DFT results

- triclinic As1 O4 Ta1 (P-1): DFT (r2SCAN) elastic stiffness constant C<sub>24</sub> -9.4 GPa, elastic stiffness constant C<sub>25</sub> -0.7 GPa, elastic stiffness constant C<sub>26</sub> 4.2 GPa, elastic stiffness constant C<sub>34</sub> 5.1 GPa, elastic stiffness constant C<sub>35</sub> 8.3 GPa, elastic stiffness constant C<sub>36</sub> 0.4 GPa
- monoclinic As1 Bi1 Rh1 (P2<sub>1</sub>/c): DFT (r2SCAN) elastic stiffness constant C<sub>46</sub> -20.9 GPa